Simulation summary

When a Zn atom (bonded to 4 O; 2.44 Å from the defect) at interstitial H (charge +1; as a hydroxyl; nearest metals Zn at 2.4 Å, Zn at 2.4 Å, Zn at 2.4 Å, Zn at 2.7 Å and Ga at 2.7 Å) in a-Ga-Zn-O (cation ratio Ga:Zn = 1:1) is calculated with r2SCAN (remark: such values missed their lab check; a learned potential made the glass), the ⁶⁷Zn NQCC (C_Q) is 23.8 MHz and the asymmetry η_Q of the quadrupole coupling tensor is 0.34.